DFT results

HfB2O5 (P21/c) was studied in HSEsol, where its elastic constant C33 equals 479 GPa, its elastic constant C44 equals 165 GPa and its elastic constant C66 equals 142 GPa.